DFT results

compound	space group	case	functional	remark	result
Hf$_{3}$Rh$_{2}$PdAl$_{3}$	P31m	neutral Al on the Rh site, 27-atom cell, from the pure elements	r2SCAN+SOC	doubtful: it includes the strain energy of another functional's geometry	formation energy 1.51 eV
TiW$_{7}$	Im$\bar{3}$m	Zr replacing Ti, 1 in 4	GGA-PBEsol	-	density of states N(E) averaged over approximately E$_{F}$ ± 0.4 eV 0.440 states/eV per atom
AuAgCuIn$_{3}$	C2/m	neutral Au on the Ag site, 36-atom cell	HSE12s	-	density of states N(E) averaged over approximately E$_{F}$ ± 0.4 eV 0.290 states/eV per atom
LiNbO$_{2}$(11$\bar{2}$0) surface	R3m	5.8 Å film	r2SCAN+D3(BJ)	-	electron affinity (EA) 2.75 eV
SrMgAl$_{3}$Si	P3m1	-	PET-MAD-S 1.6 (machine-learned potential)	-	formation energy from the elements -0.16 eV/atom
YRu$_{2}$CP(100) surface	Cmcm	5.6 Å film	HSE03	-	density of states N(E) averaged over approximately E$_{F}$ ± 0.2 eV 0.552 states/eV per atom
Ba$_{4}$Si$_{2}$SeS$_{7}$	P1	-	GGA-PBEsol	-	formation energy from the elements -1.66 eV/atom
Pt$_{4}$Au$_{5}$(110) surface	I4/mmm	18.1 Å film	AM05	-	density of states N(E) averaged over approximately E$_{F}$ ± 0.2 eV 0.818 states/eV per atom
Co$_{2}$CuSn$_{4}$(10$\bar{1}$1) surface	R$\bar{3}$m	3.5 Å film	HSE	doubtful	density of states N(E) averaged over approximately E$_{F}$ ± 0.2 eV 0.577 states/eV per atom
SrAu2P	I-4m2	-	r²SCAN	-	elastic stiffness coefficient c$_{13}$ 45.65 GPa; elastic stiffness coefficient c$_{33}$ 134.9 GPa; elastic stiffness coefficient c$_{44}$ 6.83 GPa; ν$_{VRH}$ 0.380
Pt$_{7}$Ag$_{2}$	P$\bar{3}$1m	-	GGA-PBEsol	-	elastic stiffness coefficient c$_{33}$ 365.5 GPa; elastic stiffness coefficient c$_{44}$ 52.23 GPa; ν$_{VRH}$ 0.362; longitudinal sound velocity v$_{l}$ (polycrystalline) 4.246 km/s; polycrystalline transverse sound velocity 1.973 km/s; Debye characteristic temperature from elastic data 266.7 K
Mo$_{2}$S$_{2}$SeTe	Pm	two-dimensional (2D) nanosheet, 2 layers	r²SCAN	-	directionally averaged hole effective mass (harmonic mean) 3.079 m_0
Ti3CrAl2C2	P3m1	neutral Ti vacancy (site 1 of 3), 32-atom cell	GGA-PBEsol	doubtful	net μ$_{spin}$ per cell 0.968 μB
Mn6FeCo	P4/mmm	Zn substituting for Co, 1 in 4	GGA-PBEsol	doubtful	ΔE$_{sub}$ 0.53 eV
TaNb$_{2}$Mo$_{3}$	P4/mmm	vanadium replacing Nb, 1 in 8	HSE	doubtful: it includes the strain energy of another functional's geometry	ΔE$_{sub}$ 0.27 eV
NbS	P3m1	Sc replacing Nb, 1 in 18	HSE	doubtful: the cell isn't fully relaxed	density of states N(E) averaged over approximately E$_{F}$ ± 0.4 eV 0.480 states/eV per atom